Computed values

crystal & space group & case & theory & remark & result & expt. \\
\hline
S$_4$VZr & - & sheet & HSEsol & - & max. atomic spin moment m$_s$ 1.100 Bohr magnetons & - \\
trirutile Fe$_2$O$_6$Te & - & (0 0 1) facet, slab thickness = 17.9 Å & DFT-PBE & not the ground state & max. atomic spin moment m$_s$ 3.711 Bohr magnetons & - \\
ilmenite-type ZnGeO3 & R-3 & neutral Zn-on-Ge antisite, 40-atom cell & DFT-PBE & - & max. atomic spin moment m$_s$ 0.194 Bohr magnetons & - \\
SeV & P6$_3$/mmc, No. 194 & - & HSE03 & not the ground state & max. atomic spin moment m$_s$ 2.597 Bohr magnetons & - \\
O3-type CrNaS$_2$ & - & (11$\bar{2}$0) facet, slab thickness = 3.5 Å & HSEsol & - & max. atomic spin moment m$_s$ 2.837 Bohr magnetons & - \\
FeHSe$_2$ & Pnnm, No. 58 & at a (001) biaxial strain of +0.8%, indices referred to the ordered structure's axes & DFT-PBE & - & max. atomic spin moment m$_s$ 0.732 Bohr magnetons & - \\
Pb5Zr3Ti2O15 & Cm & Ga substituting for Pb (site 3 of 5), 1 in 5 & DFT-PBEsol & doubtful & max. atomic spin moment m$_s$ 0.143 Bohr magnetons & - \\
As$_2$NiO$_4$ & P4$_2$/mbc, No. 135 & - & DFT-PBEsol & - & max. atomic spin moment m$_s$ 1.549 Bohr magnetons & - \\
MnO$_6$Se$_2$ & P2$_1$/c, No. 14 & - & LDA+U & - & max. atomic spin moment m$_s$ 2.999 Bohr magnetons & - \\
GeCrTe3 & R-3 & sheet, 1 layer & hybrid DFT (HSE06) & - & max. atomic spin moment m$_s$ 3.341 Bohr magnetons & - \\
AlCr$_2$O$_6$V & R3, No. 146 & - & HSEsol & not the ground state & max. atomic spin moment m$_s$ 2.498 Bohr magnetons & - \\
MnOSZn & P3m1, No. 156 & (11$\bar{2}$0) facet, slab thickness = 7.3 Å & DFT-PBE & - & max. atomic spin moment m$_s$ 4.283 Bohr magnetons & - \\
rutile-type F$_2$V & - & - & DFT-PBEsol & - & max. atomic spin moment m$_s$ 2.213 Bohr magnetons & - \\
NbPO5 & P4/nmm & neutral Nb vacancy, 28-atom cell & DFT-PBE & doubtful & max. atomic spin moment m$_s$ 1.317 Bohr magnetons & - \\
NbO$_8$Ru$_2$Ti & Cmmm, No. 65 & - & hybrid DFT (HSE06) & - & max. atomic spin moment m$_s$ 0.950 Bohr magnetons & - \\
LaO$_6$RuSc$_2$ & R3, No. 146 & - & DFT (r2SCAN) & - & max. atomic spin moment m$_s$ 0.625 Bohr magnetons & - \\
CoGeNiSiV$_2$ & I2$_1$2$_1$2$_1$, No. 24 & - & DFT-PBE & - & max. atomic spin moment m$_s$ 0.406 Bohr magnetons; E$_{mix}$ (ref. V$_2$CoNiSi$_2$ and V$_2$CoNiGe$_2$, both P$\bar{4}$m2) -0.277 meV per atom & - \\
rhombohedral Br$_3$Cr & - & sheet, 1L & HSEsol & - & max. atomic spin moment m$_s$ 3.105 Bohr magnetons & - \\
Ge$_5$Si$_6$Sn & P3m1, No. 156 & neutral Si vacancy (VSi) (site 2 of 6), 36-atom simulation cell & mBJ & - & max. atomic spin moment m$_s$ 0.000 Bohr magnetons & - \\
MnO & R-3m & - & LDA+U & - & max. atomic spin moment m$_s$ 4.167 Bohr magnetons & ordered moment 4.7 μB (NaCl type, rhombohedrally distorted, for Mn) \\
Hf$_3$N$_4$O$_6$Ti$_3$ & Amm2, No. 38 & Cl on the O site (ClO) (next to 4 Ti), 16.7% Cl doping & DFT (r2SCAN) & doubtful & max. atomic spin moment m$_s$ 0.615 Bohr magnetons & - \\
Ga$_2$NiSe$_4$ & I$\bar{4}$2m, No. 121 & (1 0 1) facet, slab thickness = 4.9 Å & DFT-PBE & - & max. atomic spin moment m$_s$ 1.031 Bohr magnetons & - \\
MgMnO$_8$Rh$_4$ & F$\bar{4}$3m, No. 216 & - & RPBE & - & max. atomic spin moment m$_s$ 3.824 Bohr magnetons & - \\
Na3CoO3 & I-43m & - & DFT-PBE & - & max. atomic spin moment m$_s$ 2.669 Bohr magnetons & - \\
FeOCl & Pmmn & sheet, 2 layers & DFT (r2SCAN) & not the ground state & max. atomic spin moment m$_s$ 3.816 Bohr magnetons & - \\
Al$_3$O$_6$V & R3, No. 146 & - & DFT-PBE & - & max. atomic spin moment m$_s$ 1.826 Bohr magnetons & - \\
Fe2CoO3 & I4/mmm & (001) surface, 12.6 Å film & DFT-PBEsol & - & max. atomic spin moment m$_s$ 3.639 Bohr magnetons & - \\
MoO$_5$P & P4/n, No. 85 & - & DFT-PBEsol & - & max. atomic spin moment m$_s$ 0.816 Bohr magnetons & - \\
Ge3Si3N8 & P31c & neutral N vacancy (next to 3 Si), 28-atom cell & DFT-PBE & - & max. atomic spin moment m$_s$ 0.101 Bohr magnetons & - \\
N$_2$SiZn & P3m1, No. 156 & neutral Zn antisite on the Si site (ZnSi), 36-atom simulation cell & revPBE+D3 & - & max. atomic spin moment m$_s$ 0.000 Bohr magnetons & - \\
beta-N$_4$Si$_3$ & P6$_3$/m, No. 176 & neutral N vacancy (VN) (site 1 of 2), 28-atom simulation cell & mBJ & - & max. atomic spin moment m$_s$ 0.112 Bohr magnetons & - \\
A-type Gd$_2$O$_3$ & - & (0001) facet, slab thickness = 5.8 Å & DFT (LDA) & - & max. atomic spin moment m$_s$ 6.775 Bohr magnetons & - \\